{"formula": "triclinic Al2CuTi", "sg": "P1", "xc": "HSE12s", "density of states within about 0.4 eV of the Fermi level [states/eV per atom]": 0.516}
{"formula": "orthorhombic TiZr3N4", "sg": "Cmmm", "xc": "MS0", "density of states within about 0.4 eV of the Fermi level [states/eV per atom]": 0.360}
{"formula": "orthorhombic Au3PtY4", "sg": "Pmm2", "case": "Cu(Au) (site 1 of 3), 1 of 12 replaced", "xc": "DFT (PBEsol)", "density of states within about 0.4 eV of the Fermi level [states/eV per atom]": 0.667}
{"formula": "tetragonal Ti2C", "sg": "I41/amd", "case": "Mg(Ti), 1 of 16 replaced", "xc": "vdW-DF3-opt1", "density of states within about 0.4 eV of the Fermi level [states/eV per atom]": 0.614}
{"formula": "monoclinic Ni2Zr3HfGe2Si2", "sg": "Cm", "xc": "DFT (r2SCAN)", "density of states within about 0.4 eV of the Fermi level [states/eV per atom]": 0.496, "energy of mixing from Hf2NiGeSi and Zr2NiGeSi in the C2/m structure [meV/atom]": 5.505}
{"formula": "D019 Ir3W", "sg": "P63/mmc", "case": "Ru(W), 1 of 6 replaced", "xc": "SG4", "density of states within about 0.4 eV of the Fermi level [states/eV per atom]": 0.703}
{"formula": "orthorhombic Pt4La3Ge4", "sg": "Immm", "case": "neutral Ge(i), 33-atom simulation cell", "xc": "DFT (PBEsol)", "density of states within about 0.4 eV of the Fermi level [states/eV per atom]": 0.599}
{"formula": "Ca2Ni3GaSi4", "sg": "P-4m2", "case": "Hf substituting for Ca, 1 in 8", "xc": "r²SCAN+SOC", "density of states within about 0.4 eV of the Fermi level [states/eV per atom]": 0.353}
{"formula": "Ni3In", "sg": "Pm-3m", "case": "Ca substituting for Ni, 1 in 24", "xc": "r²SCAN+rVV10", "density of states within about 0.4 eV of the Fermi level [states/eV per atom]": 0.794, "spin polarisation near the Fermi level [%]": -42.57, "net spin moment of the cell [μB]": 5.336, "largest spin moment on one atom [μB]": 0.476}
{"formula": "orthorhombic Al6Rh5Ru", "sg": "Immm", "case": "Ge(Al) (next to 6 Rh and 2 Ru), 1 of 12 replaced", "xc": "DFT (r2SCAN)", "remark": "doubtful", "density of states within about 0.4 eV of the Fermi level [states/eV per atom]": 0.248}
{"formula": "tetragonal PtIr8", "sg": "I4/mmm", "case": "neutral O(i), 27-atom simulation cell", "xc": "HSEsol", "density of states within about 0.4 eV of the Fermi level [states/eV per atom]": 0.735}
{"formula": "monoclinic Mo5Si3", "sg": "C2/c", "xc": "HISS", "density of states within about 0.4 eV of the Fermi level [states/eV per atom]": 0.435}
{"formula": "SrHf2N3", "sg": "C2/m", "case": "Cl substituting for N (4-fold site), 1 in 15", "xc": "DFT (r2SCAN)", "density of states within about 0.4 eV of the Fermi level [states/eV per atom]": 0.234}
{"formula": "rhombohedral ZnCuPt2", "sg": "R-3m", "xc": "WC", "density of states within about 0.4 eV of the Fermi level [states/eV per atom]": 0.470}
{"formula": "monoclinic TiZr3Hf2N6", "sg": "C2/m", "case": "Ta(Hf), 1 of 6 replaced", "xc": "SOGGA", "density of states within about 0.4 eV of the Fermi level [states/eV per atom]": 0.369}
{"formula": "rhombohedral In5NAs3Sb", "sg": "R3m", "case": "Te(Sb), 1 of 4 replaced", "xc": "HSEsol", "density of states within about 0.4 eV of the Fermi level [states/eV per atom]": 0.054}